Computed values

PBEsol on HSE06 geometries gives Hf_Al–Si_Al in wurtzite aluminum nitride (charge +1, spin 1/2, about C1 symmetry, nucleus: Al with 4 N at 1.86 to 1.89 Å, 3.18 Å from the atom with the most spin) (remark: sensitive to the k-mesh) a quadrupole coupling eQVzz/h of ²⁷Al of -2.14 MHz and a net spin on the atom (in its Voronoi cell) of 0.018 electrons.
HSE06 predicts that Ca on Al's site next to Zr on Al's site in alpha-Al2O3 (R-3c) (charge +2, spin 1, about C1 symmetry, nucleus: Al with 6 O at 1.80 to 2.19 Å, 2.19 Å from the atom with the most spin) has a quadrupole coupling eQVzz/h of ²⁷Al of -6.51 MHz, a field-gradient asymmetry η of 0.84, a net spin on the atom (in its Voronoi cell) of -0.006 electrons, a net s spin on the atom (in its PAW sphere) of -0.003 electrons, a net p spin on the atom (in its PAW sphere) of -0.004 electrons and a net d spin on the atom (in its PAW sphere) of -0.001 electrons.